{"formula": "In4Ga3AlSb8", "sg": "P-4m2", "xc": "PET-OMat-S (machine-learned potential)", "formation energy from the elements [eV atom⁻¹]": -0.1}
{"formula": "orthorhombic CaMg2La", "sg": "Immm", "xc": "HISS", "mean atomic volume [Å3/atom]": 32}